Computed values

Task: estimate the DFT-r2SCAN result for RaPaO₂N in P4/mbm.
Answer: magnetic moment 0.00 μ_B/atom

Q: What does DFT-r2SCAN give for Sc₅N₄S in R3̄m?
A: The magnetic moment is 0.00 μ_B/atom.

Q: What does DFT-HSE06 give for Ba₂MgPdH₆ (barium magnesium palladium hydride) in Fm3̄m?
A: The magnetic moment is 0.00 μ_B/atom.

Q: What does r2SCAN+rVV10 give for 8H hexagonal perovskite LiBa₄Nb₃O₁₂?
A: The magnetic moment is 0.00 μ_B/atom.